Simulation summary

hybrid DFT (HSE06) gives a neutral Se vacancy (next to 1 Cr and 2 Nb) in a sheet of NbCr2Se6 (27-atom cell) (remark: doubtful: this k-mesh is coarse for a metal) a vacuum work function of 5.66 eV.
DFT-PBEsol gives the (101) surface of Pd3Cu2 (P4/mmm) (10.8 Å film) (remark: doubtful) a density of states N(E) averaged over approximately E_F ± 0.2 eV of 1.011 states/eV per atom.
rev-vdW-DF2 gives a 2D form of W₂MoS₄Te₂ (Cm, No. 8) (1-layer) a formation energy from the elements of -0.60 eV atom⁻¹.
hybrid DFT (HSE06) gives HgZn3SSe3 (Cm) an atomic volume of 23.7 Å3/atom.